Simulation summary

r2SCAN meta-GGA run on PtYGe (Pnma, orthorhombic) finished: energy released on N₂ uptake = 2.56 eV per molecule, first-step N₂ uptake by mass = 2.0 %
r2SCAN meta-GGA run on LaRhSb (Pnma) finished: energy released on N₂ uptake = 2.73 eV per molecule, first-step N₂ uptake by mass = 1.3 %
r2SCAN meta-GGA run on Pt₃Ir₃Zr₂ (P4mm, tetragonal) finished: energy released on N₂ uptake = 1.42 eV per molecule, first-step N₂ uptake by mass = 1.4 %
r2SCAN meta-GGA run on Ca2CuZnGeAs (P-6m2) finished: energy released on N₂ uptake = 1.89 eV per molecule, first-step N₂ uptake by mass = 1.2 %
r2SCAN meta-GGA run on MgCuAs (Pnma) finished: energy released on N₂ uptake = 1.11 eV per molecule, first-step N₂ uptake by mass = 2.3 %
r2SCAN meta-GGA run on NiMgAs (Pnma, orthorhombic) finished: energy released on N₂ uptake = 2.46 eV per molecule, first-step N₂ uptake by mass = 1.3 %
r2SCAN meta-GGA run on AlPd₂Li (I4/mmm, tetragonal) finished: energy released on N₂ uptake = 2.58 eV per molecule, first-step N₂ uptake by mass = 1.9 %
r2SCAN meta-GGA run on TlAuSr₂ (Fm3̄m, cubic), species: N2, one step: N2 finished: energy released on N₂ uptake = 1.45 eV per molecule, first-step N₂ uptake by mass = 0.8 %
r2SCAN meta-GGA run on LaNiSb (P63/mmc) finished: energy released on N₂ uptake = 1.70 eV per molecule, first-step N₂ uptake by mass = 1.5 %